K2Pb2Ti2O7 (space group P-3); r²SCAN; K 3p electron count per atom (filled states) 6.0; band center ε_3p − E_VBM of occupied K states -11.60 eV; Pb 6s electron count per atom (filled states) 1.6; band center ε_6s − E_VBM of occupied Pb states -5.39 eV; Pb 6p electron count per atom (filled states) 1.2; band center ε_6p − E_VBM of occupied Pb states -2.19 eV
Al2FeMn (space group P4/mmm); r²SCAN; Mn 3d electron count per atom (filled states) 5.8; barycentre of the filled part of the Mn 3d band referenced to the Fermi energy -2.51 eV; Fe 3d electron count per atom (filled states) 6.8; barycentre of the filled part of the Fe 3d band referenced to the Fermi energy -2.48 eV; Al 3p electron count per atom (filled states) 2.5; barycentre of the filled part of the Al 3p band referenced to the Fermi energy -3.86 eV
Ni6CoMo (space group Amm2); r²SCAN; Mo 4d electron count per atom (filled states) 5.4; barycentre of the filled part of the Mo 4d band referenced to the Fermi energy -3.66 eV; Co 3d electron count per atom (filled states) 7.7; barycentre of the filled part of the Co 3d band referenced to the Fermi energy -2.70 eV; Ni 3d electron count per atom (filled states) 8.8; barycentre of the filled part of the Ni 3d band referenced to the Fermi energy -2.22 eV
V4Ru5Ir (space group C2/m); r²SCAN; V 3d electron count per atom (filled states) 3.8; barycentre of the filled part of the V 3d band referenced to the Fermi energy -2.71 eV; Ru 4d electron count per atom (filled states) 7.3; barycentre of the filled part of the Ru 4d band referenced to the Fermi energy -3.24 eV; Ir 5d electron count per atom (filled states) 7.9; barycentre of the filled part of the Ir 5d band referenced to the Fermi energy -3.80 eV
EuThPd2 (space group P21/m); r²SCAN; Th 5f electron count per atom (filled states) 0.5; barycentre of the filled part of the Th 5f band referenced to the Fermi energy -2.58 eV; Pd 4d electron count per atom (filled states) 9.2; barycentre of the filled part of the Pd 4d band referenced to the Fermi energy -3.62 eV
SnHgRbTe3 (space group Cmcm); r2SCAN+rVV10; Sn 5p electron count per atom (filled states) 2.1; Te 5s electron count per atom (filled states) 1.8; barycentre of the filled part of the Te 5s band referenced to the Fermi energy -10.79 eV; Te 5p electron count per atom (filled states) 4.6; barycentre of the filled part of the Te 5p band referenced to the Fermi energy -2.02 eV
AlInMgF6 (space group P312); r²SCAN; In 5s electron count per atom (filled states) 1.9; band center ε_5s − E_VBM of occupied In states -0.79 eV; In 5p electron count per atom (filled states) 0.3; band center ε_5p − E_VBM of occupied In states -4.52 eV; Al 3p electron count per atom (filled states) 0.5; band center ε_3p − E_VBM of occupied Al states -5.53 eV
ScZnBa2Se5 (space group Cmc21); r2SCAN+rVV10; Ba 5p electron count per atom (filled states) 6.0; barycentre of the filled part of the Ba 5p band referenced to the Fermi energy -11.92 eV; Zn 3d electron count per atom (filled states) 10; barycentre of the filled part of the Zn 3d band referenced to the Fermi energy -6.23 eV; Sc 3d electron count per atom (filled states) 1.6; Se 4p electron count per atom (filled states) 5.0
FePaSi2 (space group Pnma); r²SCAN; Si 3p electron count per atom (filled states) 2.6; barycentre of the filled part of the Si 3p band referenced to the Fermi energy -3.64 eV
Al8IrRh2 (space group Cm); r²SCAN; Rh 4d electron count per atom (filled states) 8.5; barycentre of the filled part of the Rh 4d band referenced to the Fermi energy -3.37 eV; Ir 5d electron count per atom (filled states) 8.2; barycentre of the filled part of the Ir 5d band referenced to the Fermi energy -3.59 eV; Al 3p electron count per atom (filled states) 2.1; barycentre of the filled part of the Al 3p band referenced to the Fermi energy -4.27 eV
Co4Sb3As (space group Pmm2); r²SCAN; As 4s electron count per atom (filled states) 1.7; barycentre of the filled part of the As 4s band referenced to the Fermi energy -11.58 eV; As 4p electron count per atom (filled states) 3.6; barycentre of the filled part of the As 4p band referenced to the Fermi energy -4.04 eV
C12H19NO2 (space group Cc); r2SCAN+rVV10; N 2p electron count per atom (filled states) 3.5; band center ε_2p − E_VBM of occupied N states -4.89 eV